Simulation summary

At the r2SCAN+rVV10 level, MeSH adsorbed on β-Si3N4(0001) with 6.0 NH2 and 6.0 NH per nm² (coverage 0.67 per nm², intact) shows a net Bader charge on the adsorbate of -0.01 e and a vacuum level shift on adsorption of -0.03 eV.
At the RPBE//rev-vdW-DF2 level, the dissociation of adsorbed SiHF3 into adsorbed SiF3 and H on Rh(111) (remark: it probably has a faster way to split; no saddle was found on the path; the reactant is unbound in this method, so this means little; the top lies below the separated reactants or products) shows an energy of the proposed path's top above the adsorbed reactant of -0.03 eV.
At the HSE06-D3(BJ)//r2SCAN+rVV10 level, the reaction Ru(tmm)(CO)3 → Ru(tmm)(CO)2* + CO (Ru(tmm)(CO)3 = tricarbonyl(trimethylenemethane)ruthenium) at a full inhibitor layer of trimethoxy(propyl)silane (bound by Si(nPr)(OMe)3 + H* → SiC5H13O2* + CH4O; 2.8 per nm²), less one molecule per cell, on amorphous SiO2 with 4.1 OH per nm² (1.45 nm² cell) (remark: not checked against measurements; one patch of a glass that a learned potential made; the slab has a lower form) shows a reaction energy (from the separated reactants to the adsorbed products) of 0.71 eV.
At the r2SCAN level, an O vacancy in a stack of amorphous Al2O3 between TiN(001) electrodes with 5.2 more O per nm² (5.9 Å from the electrode's outer plane at interface 1, in the amorphous Al2O3, at a site bonded to 3 Al, 8.6×10¹³ per cm²) (remark: one site in one model; includes a wider rearrangement of the stack; a lone defect's would differ; not checked against measurements) shows a formation energy at the electrode's Fermi level (against O2 molecules) of 5.41 eV, a scavenging energy to move this site's O into the electrode (negative if favourable) (between the electrode's inner atoms) of 6.91 eV, a scavenging energy to move this site's O into the electrode (negative if favourable) (in a vacancy of N that the electrode already has) of 0.55 eV and an energy to move this site's O to the nearer interface (negative if favourable) of 3.17 eV.
At the LAK on r2SCAN geometries level, an H atom (neighbours Ga at 1.58 Å (which has 3 O), Ga at 2.06 Å (5 O); nearest O at 2.49 and 2.52 Å) at interstitial H (charge -1; as H on metal; nearest metals Ga at 1.6 Å, Ga at 2.1 Å, Ga at 2.8 Å, Ga at 2.8 Å and Ga at 3.5 Å) in amorphous Ga2O3 (remark: such values missed their lab check, which had only other elements; a learned potential made the glass; usually not the lowest form at this charge) shows a quadrupole coupling C_Q of ²H of 0.071 MHz and a field-gradient asymmetry η of 0.33.
At the r2SCAN+rVV10 level, a vacuum-separated HfO2 (110) slab containing 8 cation planes and constructed from the non-centrosymmetric orthorhombic structure (space group Pca2_1) (polar axis c, with 1 HCl taken up on each face per 36 Å² cell) (remark: not checked against measurements) shows a mean cation Bader charge in cation layer 1 (counted from the surface, mean of both faces) of 2.61 e, a mean cation Bader charge in cation layer 2 (counted from the surface, mean of both faces) of 2.66 e, a mean cation Bader charge in cation layer 3 (counted from the surface, mean of both faces) of 2.66 e and a mean cation Bader charge in cation layer 4 (counted from the surface, mean of both faces) of 2.66 e.
At the B2GP-PLYP-D3(BJ)//ωB97X-D3(BJ) level, the electron-impact fragmentation of C(OH)2 gas into the positive ion C(OH)⁺ and the negative ion OH⁻ (remark: not checked against measurements) shows a thermochemical threshold energy at 0 K of 10.85 eV.
According to HSE06 ΔSCF on r2SCAN+rVV10 geometries, a C atom (in C6H16NSi; bonded to H, 2 C and N; one of 2 alike) of reacted SiH3(NiPr2) (split into C6H16NSi (on Si) and H (on Si)) on bare Si(100) in the p(2×2) buckled-dimer reconstruction (coverage 0.85 per nm²) (remark: not checked against measurements; other products may be lower) has a core-level C 1s binding-energy shift (relative to C bonded to H, N and 2 C in gaseous SiH3(NiPr2)) of -0.04 eV.
At the PBEsol + Boltzmann transport level, CaAg [Cmcm, no. 63] (remark: the same calculation in r2SCAN missed its lab check) shows an electron mean free path at 295 K, as ρλ over the phonon-limited resistivity (along a) of 12.2 nm, an electron mean free path at 295 K, as ρλ over the phonon-limited resistivity (along b) of 12.6 nm, an electron mean free path at 295 K, as ρλ over the phonon-limited resistivity (along c) of 14.3 nm, a current-weighted electron mean free path at 295 K (along a) of 14.2 nm, a current-weighted electron mean free path at 295 K (along b) of 14.8 nm and a current-weighted electron mean free path at 295 K (along c) of 15.5 nm.
According to LAK on r2SCAN geometries, an O atom (bonded to 1 Ga and 3 Zn; 2.65 Å from the defect) at an O vacancy (charge +2; the missing O was bonded to 1 In, 1 Ga and 2 Zn; nearest metals In at 2.4 Å, Zn at 2.4 Å, Ga at 2.6 Å, Zn at 3.0 Å and Zn at 3.2 Å) in amorphous InGaZnO4 (cooled at 270 K/ps) (remark: such values missed their lab check; a learned potential made the glass) has a quadrupole coupling C_Q of ¹⁷O of 2.01 MHz.
At the r2SCAN + dilute-defect thermodynamics with r2SCAN vibrations level, Al on Ca's site in Al4Ca [I4/mmm] (remark: not checked against measurements) shows a log10 of the equilibrium concentration per lattice site at 400 °C (stoichiometric crystal) of -7.1, a log10 of the equilibrium concentration per lattice site at 400 °C (0.2 at.% excess Al) of -2.8 and a log10 of the equilibrium concentration per lattice site at 400 °C (0.2 at.% excess Ca) of -23.3.
At the HISS level, Re substituting for Si in 4H-silicon carbide [P63mc, no. 186] (on the hexagonal site of Si, net spin 1 μB at charge 0 and 0 μB at charge -1) (remark: such values missed their lab check) shows a vertical emission energy if radiative (electron capture at charge 0) of 0.39 eV, a vertical photoionization energy (electron release from charge -1) of 0.91 eV, a vertical emission energy if radiative (hole capture at charge -1) of 2.77 eV and a vertical photoionization energy (hole release from charge 0) of 3.30 eV.
According to ωB97M-V/SMD//B3LYP-D4, the aqueous cleavage of the Si-Si bond of SiH(OSiH3)(SiH3)-SiH3 (a cluster model of silicon's native oxide) by HF (3 further explicit waters, etchant at 1 mol/L, associative path) (remark: this method missed its lab check) has a Gibbs energy barrier at 25 °C (largest rise from the reactants or any minimum reached first) of 86.4 kJ/mol, a log10 of the Eyring rate per bond in s⁻¹ (25 °C, 1 mol/L of etchant) of -2.3 and a log10 of the second-order Eyring rate constant per bond in L mol⁻¹ s⁻¹ (25 °C, dilute limit) of -2.3.
At the PBEsol level, interstitial carbon atom at the 1/2⟨110⟩ edge dislocation in Ir (iridium) [Fm-3m, no. 225] (Burgers vector 1/2⟨110⟩, line along ⟨112⟩, glide plane (111), one defect per 9.4 Å of line) shows a distance from C to its nearest atom (in the bulk) of 2.02 Å and a Löwdin charge of C (in the bulk) of -0.68 e.
At the DD-PBE0 on HSE06 geometries level, La substituting for Al in α-aluminium oxide (charge +2, spin 1, about C1 symmetry, nucleus: Al with 6 O at 1.84 to 1.98 Å, 1.88 Å from the atom with the most spin) shows a net spin on the atom (in its Voronoi cell) of -0.005 electrons.
At the RPBE on rescaled r2SCAN geometries level, a freestanding 1.29-nm-thick (100)-oriented thin film of NiAl (nickel monoaluminide) [Pm-3m, no. 221] (9 atomic layers, both faces Al-terminated, with 6.1 O atoms/nm² adsorbed in an ordered layer on the top face) (remark: this method missed its lab check on elements' work functions) shows a work function (mean of the top and bottom faces) of 4.59 eV.